Simulation summary

PET-OMAD-S (machine-learned potential) predicts that Sr3Ba3S2Se4 (C2) has a shear modulus (Hill average) of 24.84 GPa, a Young's modulus (Hill average) of 62.47 GPa, a highest zone-centre vibration of the computed cell of 195.3 cm⁻¹, an energy of mixing from Ba3SSe2 and Sr3SSe2 in the Immm structure of 14.98 meV/atom, a Poisson's ratio (Hill average) of 0.257 and a longitudinal speed of sound in a polycrystal of 4.043 km/s.